DFT results

Au5 Cu6 Ni1 [Cmmm, #65]
functional: HISS
near-Fermi-level density of states (DOS, window half-width ≈ 0.4 eV): 0.198 states/eV per atom

Ag2 Ga1 Mg6 [P-3m1, #164]
functional: DFT-LDA
remark: doubtful
near-Fermi-level density of states (DOS, window half-width ≈ 0.4 eV): 0.269 states/eV per atom